Relaxed structures from a DFT study of Y substituting for Hf at the (011) twin boundary in monoclinic HfO2

They can include metastable forms and reference structures, such as a clean host or a free molecule. Learned potentials proposed many of the starting structures, and made any amorphous part.

A periodic cell (Hf107O216Y, charge -1), relaxed in r2SCAN:
324
Lattice="9.3556 -7.3571 0 5.9847 7.3571 0 -0.0218 0.1695 32.8333" pbc="T T T"
O 4.487 -2.96 0.814
O 9.601 -2.959 0.814
O 5.358 4.398 0.814
O 2.271 0.53 0.95
O 7.385 0.53 0.95
O 12.498 0.53 0.95
Hf 10.614 -4.827 0.969
O 6.98 -3.188 1.035
O 12.093 -3.188 1.035
Hf 6.176 -1.269 1.045
Hf 11.289 -1.269 1.045
Hf 6.371 2.53 0.969
Hf 11.485 2.529 0.969
O 7.851 4.169 1.035
Hf 7.047 6.088 1.045
O 8.74 -5.263 1.591
O 4.498 2.094 1.591
O 9.612 2.094 1.59
O 5.044 -0.485 2.476
O 10.157 -0.485 2.476
O 5.915 6.872 2.476
O 6.366 -4.94 2.793
Hf 8.11 -3.534 2.84
O 2.309 -1.424 2.818
O 7.422 -1.424 2.818
O 12.535 -1.424 2.818
O 2.124 2.418 2.793
O 7.238 2.418 2.792
Hf 3.868 3.823 2.84
Hf 8.982 3.823 2.84
Hf 3.419 0.602 3.021
Hf 8.532 0.602 3.021
Hf 13.645 0.602 3.021
O 4.729 -2.954 3.677
O 9.842 -2.954 3.677
O 5.601 4.403 3.676
O 8.645 -5.262 4.056
O 4.404 2.095 4.055
O 9.517 2.095 4.055
Hf 5.872 -1.316 4.331
Hf 10.986 -1.316 4.33
Hf 6.744 6.042 4.33
O 1.798 0.609 4.562
O 6.912 0.609 4.562
O 12.025 0.609 4.563
Hf 10.513 -4.715 4.717
O 7.01 -3.175 4.726
O 12.124 -3.175 4.726
Hf 6.272 2.642 4.715
Hf 11.384 2.643 4.717
O 7.882 4.182 4.726
O 4.095 -0.433 4.832
O 9.209 -0.433 4.832
O 14.322 -0.434 4.833
O 9.438 -3.947 6.273
O 5.198 3.412 6.27
O 10.309 3.411 6.272
O 6.506 -1.259 6.352
O 11.618 -1.258 6.353
Hf 2.992 0.238 6.425
Hf 8.106 0.237 6.426
Hf 13.22 0.238 6.426
O 7.376 6.099 6.352
O 6.57 -5.083 6.51
O 2.327 2.274 6.509
O 7.442 2.274 6.509
Hf 7.648 -3.123 6.786
Hf 12.762 -3.124 6.784
Hf 8.519 4.235 6.785
O 8.978 -6.53 7.322
O 4.737 0.826 7.32
O 9.85 0.828 7.322
O 3.677 -1.529 7.394
O 8.791 -1.529 7.395
O 13.902 -1.529 7.396
Hf 10.112 -4.957 8.026
Hf 5.871 2.4 8.022
Hf 10.984 2.401 8.026
O 6.079 -3.017 8.27
O 11.192 -3.018 8.27
Hf 5.444 -0.972 8.292
Hf 10.559 -0.972 8.29
O 6.95 4.34 8.268
Hf 6.314 6.385 8.293
O 1.898 0.511 8.389
O 7.011 0.51 8.389
O 12.124 0.513 8.39
O 8.348 -4.075 8.577
O 4.104 3.276 8.57
O 9.22 3.283 8.577
O 4.303 -0.327 9.855
O 9.42 -0.322 9.855
O 14.532 -0.32 9.856
O 10.755 -4.921 10.039
O 6.522 2.438 10.034
O 11.626 2.443 10.04
Hf 7.208 -3.429 10.163
Hf 12.325 -3.43 10.159
O 6.573 -1.383 10.163
O 11.687 -1.383 10.161
Hf 8.083 3.931 10.161
O 7.445 5.973 10.161
Hf 2.54 0.558 10.422
Hf 7.658 0.555 10.422
Hf 12.767 0.557 10.422
O 3.864 -2.871 11.04
O 8.976 -2.872 11.039
O 4.749 4.485 11.008
O 7.914 -5.231 11.112
O 3.681 2.128 11.102
O 8.787 2.13 11.118
Hf 5.008 -1.275 11.665
Hf 10.124 -1.277 11.661
Hf 5.877 6.08 11.664
O 0.967 0.675 11.92
O 6.087 0.68 11.926
O 11.201 0.691 11.922
Hf 9.654 -4.64 12.031
Hf 5.43 2.721 12.01
Hf 10.528 2.724 12.034
O 6.145 -3.141 12.081
O 11.258 -3.149 12.069
O 7.024 4.218 12.079
O 3.215 -0.453 12.162
O 8.328 -0.46 12.16
O 13.435 -0.468 12.161
O 8.535 -3.965 13.595
O 4.348 3.419 13.557
O 9.422 3.407 13.611
O 5.64 -1.231 13.71
O 10.773 -1.211 13.691
Hf 2.141 0.319 13.732
Hf 7.262 0.319 13.734
Hf 12.376 0.329 13.731
O 6.509 6.126 13.713
O 10.844 -5.016 13.85
O 6.627 2.35 13.871
O 11.721 2.359 13.87
Hf 6.777 -3.077 14.129
Hf 11.903 -3.097 14.111
Hf 7.641 4.284 14.13
O 4.011 0.859 14.379
O 9.131 0.874 14.353
O 14.244 0.869 14.358
O 2.804 -1.438 14.779
O 7.917 -1.43 14.78
O 13.019 -1.439 14.802
Hf 9.234 -4.984 15.439
Hf 5.004 2.363 15.41
Hf 10.09 2.363 15.428
O 10.298 -2.961 15.545
O 5.231 -2.978 15.637
Hf 4.545 -0.866 15.607
Hf 9.684 -0.872 15.577
O 1.166 0.543 15.639
O 6.277 0.532 15.647
O 11.393 0.568 15.635
O 6.101 4.387 15.646
Hf 5.401 6.513 15.622
O 3.35 3.338 15.836
O 7.605 -3.895 15.976
O 8.478 3.466 15.977
O 8.983 0.893 16.813
O 14.104 0.885 16.797
O 3.899 0.816 16.873
Hf 6.494 -3.123 17.433
Y 11.644 -3.101 17.416
O 5.656 -1.219 17.412
O 10.726 -1.1 17.41
Hf 7.367 4.239 17.434
O 6.539 6.162 17.416
O 10.294 -5.009 17.525
Hf 2.012 0.437 17.47
Hf 7.151 0.422 17.471
Hf 12.247 0.447 17.474
O 6.145 2.426 17.526
O 11.248 2.434 17.526
O 3.022 -1.46 17.702
O 8.139 -1.436 17.711
O 13.318 -1.357 17.683
O 7.631 -3.952 18.914
O 8.506 3.404 18.912
O 3.425 3.364 19.012
Hf 4.452 -1.065 19.172
Hf 9.589 -1.073 19.19
Hf 5.341 6.303 19.192
O 5.249 -3.025 19.324
O 0.925 0.424 19.285
O 6.031 0.422 19.262
O 11.144 0.452 19.281
O 6.133 4.337 19.325
Hf 9.29 -5.002 19.423
O 10.325 -3.034 19.395
Hf 10.144 2.346 19.434
Hf 5.05 2.338 19.452
O 3.563 0.752 19.707
O 8.659 0.762 19.662
O 13.779 0.774 19.668
O 2.914 -1.63 20.445
O 8.021 -1.621 20.445
O 13.136 -1.615 20.43
Hf 6.803 -3.185 20.774
Hf 11.93 -3.201 20.776
Hf 7.672 4.173 20.779
O 10.801 -5.093 21.009
O 6.575 2.271 21.002
O 11.67 2.282 20.997
Hf 2.082 0.22 21.098
Hf 7.192 0.216 21.085
Hf 12.31 0.231 21.089
O 5.632 -1.223 21.208
O 10.757 -1.204 21.213
O 6.51 6.128 21.217
O 8.419 -4.35 21.312
O 4.204 3 21.345
O 9.303 3.01 21.299
O 3.374 -0.123 22.639
O 8.49 -0.119 22.628
O 13.603 -0.123 22.631
O 6.132 -3.188 22.803
O 11.246 -3.191 22.808
O 7.008 4.166 22.808
Hf 9.67 -4.642 22.872
Hf 5.439 2.71 22.895
Hf 10.544 2.717 22.876
O 0.99 0.696 23.002
O 6.106 0.694 22.997
O 11.221 0.705 22.996
Hf 4.994 -1.258 23.201
Hf 10.11 -1.258 23.197
Hf 5.864 6.099 23.207
O 3.754 -2.809 23.614
O 8.868 -2.806 23.614
O 4.631 4.548 23.631
O 8.034 -5.182 24.015
O 3.798 2.172 24.032
O 8.906 2.176 24.011
Hf 2.561 0.63 24.446
Hf 7.678 0.627 24.442
Hf 12.789 0.631 24.442
Hf 7.232 -3.357 24.741
Hf 12.342 -3.358 24.744
O 6.565 -1.331 24.672
O 11.678 -1.329 24.671
Hf 8.104 4 24.745
O 7.435 6.025 24.676
O 10.783 -4.819 24.867
O 6.549 2.537 24.873
O 11.655 2.541 24.865
O 4.195 -0.481 25.038
O 9.312 -0.475 25.032
O 14.424 -0.471 25.038
O 8.475 -3.751 26.307
O 4.233 3.607 26.311
O 9.348 3.607 26.307
O 1.892 0.586 26.48
O 7.006 0.584 26.478
O 12.119 0.588 26.477
Hf 5.444 -0.87 26.574
Hf 10.558 -0.869 26.572
Hf 6.315 6.487 26.576
O 6.108 -2.896 26.67
O 11.221 -2.896 26.669
O 6.979 4.461 26.673
Hf 10.114 -4.855 26.879
Hf 5.872 2.503 26.882
Hf 10.987 2.503 26.879
O 8.886 -6.402 27.327
O 4.643 0.955 27.325
O 9.756 0.956 27.323
O 3.814 -1.419 27.731
O 8.926 -1.419 27.726
O 14.04 -1.418 27.73
Hf 7.684 -2.966 28.119
Hf 3.441 4.391 28.119
Hf 8.555 4.391 28.12
O 6.568 -4.924 28.343
O 2.325 2.433 28.343
O 7.438 2.432 28.344
Hf 3 0.417 28.44
Hf 8.114 0.416 28.438
Hf 13.227 0.417 28.44
O 6.545 -1.042 28.536
O 11.657 -1.041 28.534
O 7.415 6.316 28.536
O 9.294 -4.108 28.711
O 5.051 3.247 28.713
O 10.165 3.246 28.711
O 4.238 0.133 30.034
O 9.351 0.131 30.032
O 14.464 0.132 30.033
O 7.039 -3.008 30.129
O 12.151 -3.007 30.13
O 7.91 4.349 30.13
Hf 10.595 -4.45 30.227
Hf 6.354 2.906 30.227
Hf 11.467 2.907 30.227
O 1.864 0.854 30.336
O 6.977 0.854 30.336
O 12.09 0.854 30.336
Hf 5.867 -1.037 30.539
Hf 10.98 -1.037 30.538
Hf 6.737 6.32 30.539
O 4.651 -2.605 30.898
O 9.764 -2.605 30.898
O 5.522 4.752 30.898
O 9.15 -4.988 31.682
O 4.909 2.369 31.684
O 10.021 2.369 31.682
Hf 3.389 0.785 31.892
Hf 8.503 0.784 31.891
Hf 13.616 0.785 31.892
O 6.656 -4.673 32.047
O 2.3 -1.193 31.994
O 7.414 -1.193 31.994
O 12.527 -1.192 31.994
O 2.414 2.684 32.047
O 7.528 2.684 32.047
Hf 8.188 -3.16 32.124
Hf 3.946 4.197 32.124
Hf 9.059 4.197 32.124
O 5.018 -0.283 32.407
O 10.132 -0.283 32.406
O 5.889 7.075 32.407

A periodic cell (Hf107O216Y, charge -1), relaxed in r2SCAN:
324
Lattice="9.3556 -7.3571 0 5.9847 7.3571 0 -0.0218 0.1695 32.8333" pbc="T T T"
O 9.644 -6.732 0.223
O 5.401 0.625 0.223
O 10.515 0.625 0.223
O 5.946 -1.958 1.108
O 11.06 -1.958 1.109
O 6.817 5.399 1.109
O 3.029 0.944 1.428
O 8.142 0.944 1.427
O 13.256 0.944 1.428
Hf 9.013 -5.004 1.476
O 8.324 -2.896 1.451
Hf 4.771 2.353 1.476
Hf 9.884 2.353 1.476
O 4.082 4.462 1.451
O 9.195 4.462 1.451
Hf 4.323 -0.871 1.657
Hf 9.436 -0.87 1.657
Hf 14.55 -0.871 1.658
O 10.748 -4.426 2.309
O 6.505 2.931 2.309
O 11.619 2.931 2.309
O 9.551 -6.733 2.689
O 5.309 0.624 2.689
O 10.422 0.624 2.689
Hf 6.779 -2.787 2.966
Hf 11.892 -2.786 2.967
Hf 7.65 4.571 2.967
O 2.704 -0.862 3.199
O 7.817 -0.862 3.199
O 12.931 -0.862 3.2
O 7.915 -4.647 3.362
Hf 2.063 1.171 3.355
Hf 7.176 1.171 3.355
Hf 12.289 1.171 3.355
O 3.673 2.71 3.362
O 8.787 2.71 3.361
O 5.002 -1.904 3.467
O 10.115 -1.904 3.467
O 5.873 5.454 3.469
O 10.345 -5.42 4.91
O 6.103 1.939 4.91
O 11.216 1.937 4.91
O 7.414 -2.73 4.989
O 12.527 -2.73 4.99
O 8.284 4.627 4.989
Hf 3.901 -1.234 5.064
Hf 9.015 -1.233 5.065
Hf 14.127 -1.234 5.066
O 3.235 0.803 5.149
O 8.349 0.803 5.148
O 13.462 0.802 5.149
Hf 8.557 -4.594 5.425
Hf 4.313 2.763 5.425
Hf 9.427 2.763 5.424
O 4.587 -3 6.029
O 9.701 -3 6.031
O 5.645 -0.643 5.96
O 10.758 -0.644 5.962
O 5.457 4.357 6.032
O 6.514 6.713 5.965
Hf 1.667 0.928 6.667
Hf 6.78 0.929 6.666
Hf 11.895 0.929 6.667
O 6.988 -4.49 6.908
Hf 6.354 -2.443 6.932
Hf 11.467 -2.442 6.935
O 2.746 2.87 6.911
O 7.86 2.869 6.91
Hf 7.223 4.914 6.936
O 2.806 -0.963 7.029
O 7.92 -0.96 7.029
O 13.033 -0.961 7.034
O 9.261 -5.541 7.217
O 5.017 1.814 7.217
O 10.131 1.814 7.216
O 5.214 -1.797 8.491
O 10.326 -1.801 8.496
O 6.083 5.556 8.499
O 2.313 0.966 8.679
O 7.427 0.97 8.679
O 12.542 0.969 8.682
Hf 8.124 -4.901 8.805
O 7.485 -2.856 8.802
O 12.597 -2.857 8.812
Hf 3.878 2.455 8.806
Hf 8.994 2.457 8.805
O 8.354 4.501 8.809
Hf 3.453 -0.916 9.063
Hf 8.567 -0.913 9.067
Hf 13.68 -0.915 9.074
O 9.888 -4.347 9.692
O 4.589 0.655 9.749
O 9.705 0.657 9.747
O 5.644 3.014 9.688
O 10.764 3.014 9.681
O 8.833 -6.699 9.753
Hf 5.925 -2.747 10.309
Hf 11.031 -2.749 10.312
Hf 6.788 4.608 10.317
O 1.881 -0.79 10.571
O 6.994 -0.79 10.564
O 12.106 -0.791 10.573
O 7.066 -4.615 10.722
Hf 1.216 1.248 10.684
Hf 6.329 1.246 10.672
Hf 11.446 1.251 10.671
O 2.817 2.73 10.724
O 7.93 2.735 10.723
O 4.133 -1.924 10.796
O 9.236 -1.926 10.802
O 5.008 5.445 10.815
O 5.221 1.911 12.243
O 10.332 1.918 12.239
O 9.471 -5.461 12.264
O 6.56 -2.703 12.346
O 11.663 -2.713 12.345
Hf 3.058 -1.168 12.372
Hf 8.16 -1.166 12.384
Hf 13.269 -1.158 12.396
O 7.427 4.653 12.356
O 2.412 0.866 12.526
O 7.515 0.87 12.517
O 12.64 0.891 12.504
Hf 7.706 -4.558 12.765
Hf 3.45 2.802 12.768
Hf 8.556 2.805 12.765
O 4.926 -0.62 13.031
O 9.999 -0.603 13.021
O 5.759 6.735 13.115
O 8.848 -2.929 13.414
O 4.587 4.436 13.418
O 9.726 4.423 13.387
Hf 0.822 0.864 14.122
Hf 5.904 0.875 14.071
Hf 11.011 0.877 14.055
O 12.242 -0.913 14.227
O 6.162 -4.424 14.256
O 11.269 -4.446 14.285
Hf 5.45 -2.337 14.27
Hf 10.586 -2.33 14.275
O 2.141 -0.958 14.276
O 7.2 -0.938 14.304
O 7.01 2.895 14.274
Hf 6.314 5.012 14.319
O 8.501 -5.441 14.636
O 4.282 1.964 14.595
O 9.385 1.97 14.604
O 4.837 -0.589 15.504
O 9.926 -0.624 15.486
O 5.966 6.755 15.592
Hf 7.361 -4.604 16.048
Hf 8.258 2.715 16.049
Hf 3.208 2.79 16.049
O 6.604 -2.679 16.067
O 11.707 -2.698 16.09
Hf 8.073 -1.058 16.142
Hf 2.954 -1.036 16.113
O 12.016 1.075 16.141
O 7.545 4.639 16.069
Y 13.232 -0.914 16.161
O 7.052 0.95 16.162
O 2.02 0.972 16.153
O 4.967 4.37 16.195
O 4.031 -2.895 16.252
O 9.084 -2.92 16.292
O 8.499 -5.474 17.511
O 4.293 1.942 17.546
O 9.384 1.958 17.552
Hf 5.358 -2.536 17.801
Hf 10.484 -2.54 17.798
Hf 6.236 4.81 17.761
O 11.243 -4.516 17.945
O 1.804 -1.041 17.889
O 6.881 -1.033 17.899
O 6.148 -4.486 17.972
O 11.937 -0.994 17.982
Hf 0.819 0.859 18.005
O 6.995 2.847 17.96
Hf 5.917 0.873 18.055
Hf 11.017 0.892 18.058
O 9.459 -0.707 18.209
O 4.411 -0.708 18.28
O 5.309 6.633 18.317
O 8.907 -3.096 19.04
O 4.636 4.27 18.984
O 9.773 4.264 19.037
Hf 7.696 -4.664 19.4
Hf 3.433 2.697 19.39
Hf 8.543 2.707 19.399
O 2.335 0.795 19.604
O 7.441 0.801 19.618
O 12.57 0.822 19.631
Hf 2.956 -1.252 19.704
Hf 8.073 -1.253 19.699
Hf 13.182 -1.25 19.701
O 6.526 -2.688 19.837
O 11.638 -2.728 19.835
O 7.393 4.651 19.829
O 9.335 -5.816 19.894
O 5.073 1.54 19.924
O 10.174 1.526 19.926
O 4.255 -1.599 21.245
O 9.375 -1.594 21.237
O 5.117 5.733 21.248
O 7.019 -4.657 21.423
O 2.776 2.679 21.425
O 7.885 2.691 21.426
Hf 1.198 1.236 21.479
Hf 6.312 1.238 21.497
Hf 11.432 1.243 21.493
O 1.869 -0.777 21.608
O 6.988 -0.773 21.617
O 12.096 -0.778 21.608
Hf 5.878 -2.729 21.822
Hf 10.99 -2.738 21.819
Hf 6.746 4.621 21.821
O 9.749 -4.287 22.225
O 5.509 3.071 22.24
O 10.622 3.075 22.229
O 8.909 -6.659 22.608
O 4.675 0.696 22.631
O 9.792 0.7 22.631
Hf 13.67 -0.85 23.055
Hf 3.441 -0.848 23.058
Hf 8.56 -0.844 23.058
O 7.45 -2.806 23.291
O 12.56 -2.809 23.288
O 8.32 4.551 23.29
Hf 8.116 -4.834 23.359
Hf 3.869 2.519 23.362
Hf 8.988 2.523 23.363
O 2.309 1.058 23.483
O 7.429 1.065 23.486
O 12.54 1.064 23.481
O 10.193 -1.953 23.65
O 5.081 -1.948 23.654
O 5.956 5.414 23.652
O 9.36 -5.235 24.922
O 5.117 2.125 24.926
O 10.234 2.129 24.925
O 2.78 -0.89 25.097
O 7.893 -0.888 25.094
O 13.005 -0.889 25.092
Hf 6.331 -2.344 25.193
Hf 11.443 -2.345 25.192
Hf 7.202 5.012 25.194
O 6.995 -4.373 25.288
O 2.751 2.984 25.287
O 7.867 2.986 25.289
Hf 1.647 1.025 25.5
Hf 6.76 1.027 25.501
Hf 11.874 1.027 25.499
O 5.532 -0.521 25.948
O 10.644 -0.521 25.944
O 6.403 6.835 25.949
O 4.699 -2.895 26.346
O 9.811 -2.896 26.342
O 5.569 4.462 26.343
Hf 8.571 -4.444 26.739
Hf 4.328 2.913 26.74
Hf 9.443 2.914 26.741
O 3.213 0.956 26.964
O 8.327 0.956 26.964
O 13.44 0.955 26.962
Hf 3.889 -1.06 27.062
Hf 9.002 -1.06 27.061
Hf 14.115 -1.061 27.061
O 7.432 -2.516 27.156
O 12.544 -2.517 27.155
O 8.303 4.84 27.157
O 10.184 -5.582 27.33
O 5.942 1.776 27.331
O 11.056 1.773 27.33
O 7.928 -4.483 28.749
O 5.126 -1.349 28.656
O 10.239 -1.35 28.654
O 5.997 6.007 28.655
Hf 2.129 1.432 28.85
Hf 12.356 1.432 28.85
O 3.686 2.875 28.75
O 8.8 2.874 28.751
Hf 7.243 1.432 28.85
O 2.755 -0.62 28.96
O 7.869 -0.62 28.959
O 12.982 -0.621 28.959
Hf 6.758 -2.514 29.163
Hf 11.872 -2.514 29.163
Hf 7.63 4.843 29.164
O 5.541 -4.081 29.521
O 10.654 -4.081 29.521
O 6.413 3.276 29.523
O 0.678 0.893 30.296
O 5.792 0.893 30.298
O 10.905 0.893 30.296
Hf 4.282 -0.689 30.515
Hf 9.395 -0.69 30.515
Hf 14.508 -0.69 30.515
O 8.305 -2.67 30.619
O 4.063 4.687 30.62
O 9.177 4.688 30.62
O 3.302 1.213 30.675
O 8.415 1.212 30.675
O 13.528 1.212 30.675
Hf 9.084 -4.636 30.753
Hf 4.842 2.722 30.753
Hf 9.955 2.722 30.753
O 5.912 -1.756 31.033
O 11.025 -1.756 31.033
O 6.783 5.602 31.033
O 10.482 -4.263 32.269
O 6.24 3.094 32.27
O 11.354 3.095 32.269
O 3.149 -0.774 32.41
O 8.263 -0.774 32.41
O 13.376 -0.774 32.41
Hf 2.141 1.228 32.439
Hf 7.254 1.227 32.439
Hf 12.368 1.227 32.439
O 7.862 -4.491 32.502
Hf 7.051 -2.572 32.507
Hf 12.164 -2.572 32.507
O 3.619 2.867 32.503
O 8.732 2.867 32.502
Hf 7.922 4.785 32.507
